Simulation summary

At the DFT-r2SCAN level, Sr2Ir3PtAs4 (No. 115) shows a per-atom electron population of the occupied As(4p) states of 3.7 and an occupied As 4p band center relative to the Fermi level of -4.53 eV.
At the r2SCAN+rVV10 level, CsCdCmSe3 (No. 63) shows an E_hull of 0.0 meV/atom, an E_coh of 3.94 eV per atom, a theoretical density of 6.33 g/cm^3, a total magnetic moment of 0.00 μB per formula unit and a heat of formation with spin-orbit effects included of -1.537 eV per atom.
At the DFT-r2SCAN level, SrAg2InF8 (P-1) shows an opposite-spin valence band edge below the VBM of 0.52 eV and an absolute difference between majority- and minority-spin CBM energies of 2.64 eV.
At the DFT-r2SCAN level, ScRuRhSb (No. 216) shows a plasma frequency of 3.28 eV, a Fermi velocity vF (rms) of 4.19 ×10⁵ m/s, a λ × ρ0 of 20.0 ×10⁻¹⁶ Ω m² and a transport spin polarisation of 96 %.
According to DFT-r2SCAN, LiBaBO3 (No. 14) has a Pugh ratio (K/G) of 2.05, a longitudinal speed of sound of 5.18 km s⁻¹, a transverse acoustic velocity of 2.82 km s⁻¹, a Debye-averaged speed of sound of 3.14 km s⁻¹, a Debye temperature of 402 K and a minimum lattice thermal conductivity κ_min of 1.1 W/(m·K).
At the DFT-r2SCAN level, Y2AuSi (No. 11) shows a per-atom electron population of the occupied Y(4d) states of 2.0, an occupied Y 4d band center relative to the Fermi level of -2.34 eV, a per-atom electron population of the occupied Au(5d) states of 9.5, an occupied Au 5d band center relative to the Fermi level of -5.34 eV, a per-atom electron population of the occupied Si(3p) states of 3.4 and an occupied Si 3p band center relative to the Fermi level of -2.28 eV.
According to DFT-r2SCAN, ScZrAs2 (No. 141) (remark: metallic, and in good metals electrons carry most of the heat) has a Pugh ratio (K/G) of 1.61, a longitudinal speed of sound of 5.86 km s⁻¹, a transverse acoustic velocity of 3.41 km s⁻¹, a Debye-averaged speed of sound of 3.79 km s⁻¹, a Debye temperature of 413 K and a minimum lattice thermal conductivity κ_min of 0.95 W/(m·K).
According to r2SCAN+rVV10, La6SiP2Te3 (C2/m) has a mean imaginary dielectric constant ε₂ due to interband transitions at wavelengths of 800 to 2500 nm of 3.7.
According to r2SCAN+rVV10, MgCdSeS (P3m1) has a linear pressure coefficient of Eg of 43.6 meV/GPa, a calculated band gap volume deformation potential of -2.43 eV, a calculated hydrostatic deformation potential of the lowest direct gap (dE/d ln V) of -2.43 eV and an inverse volume compressibility of 55.8 GPa.
According to r2SCAN+U, Tl2CuNiF6 (P4/mmm) has a formation energy from the elements of -2.04 eV per atom.
At the r2SCAN+rVV10 level, Ba6TlSb2I3 (No. 12) shows a per-atom electron population of the occupied Sb(5s) states of 1.8, a DOS-weighted average of E − E_VBM over occupied Sb 5s states of -8.30 eV, a per-atom electron population of the occupied Sb(5p) states of 5.0, a DOS-weighted average of E − E_VBM over occupied Sb 5p states of -1.51 eV, a per-atom electron population of the occupied I(5p) states of 5.7 and a DOS-weighted average of E − E_VBM over occupied I 5p states of -4.78 eV.
According to DFT-r2SCAN, AgAuF6 (P312) has a formation energy from the elements of -1.20 eV per atom.